Computed values

* amorphous mixed oxide of indium, gallium and zinc in the atomic proportions 1:2:1, O atom (bonded to 3 Ga; 3.37 Å from the defect) at an O vacancy holding two H (charge 0; as two H on metals; the missing O was bonded to 3 In; nearest metals In at 2.1 Å, In at 2.1 Å, In at 2.1 Å, Ga at 3.2 Å and Zn at 3.7 Å): LAK on r2SCAN geometries (remark: such values missed their lab check; a learned potential made the glass) quadrupole coupling C_Q of ¹⁷O 4.75 MHz
* amorphous InGaZnO4 (a-InGaZnO4), O atom (bonded to 1 In, 1 Ga and 1 Zn; 3.51 Å from the defect) at an O vacancy holding one H (charge -1; as H on metal; the missing O was bonded to 3 In; nearest metals In at 1.9 Å, In at 2.0 Å, In at 2.2 Å, Zn at 3.0 Å and In at 3.1 Å): HSE06 on r2SCAN geometries (remark: such values missed their lab check; a learned potential made the glass; it may ionize in a larger cell; metals trap two of the electrons, and in HSE06 such forms are almost never as stable as charge +1) quadrupole coupling C_Q of ¹⁷O 4.73 MHz
* amorphous mixed oxide of indium, gallium and zinc in the atomic proportions 10:1:1, O atom (bonded to 3 In and 1 Ga; to 2 In and 1 Ga without the defect; 1.96 Å from the defect) at interstitial H (charge -1; as a hydroxyl; nearest metals In at 2.4 Å, In at 2.5 Å, In at 2.5 Å, In at 2.6 Å and In at 3.1 Å): LAK on r2SCAN geometries (remark: such values missed their lab check; a learned potential made the glass; it may ionize in a larger cell; metals trap two of the electrons, and in HSE06 such forms are almost never as stable as charge +1; includes a lasting rearrangement of the glass) quadrupole coupling C_Q of ¹⁷O -1.58 MHz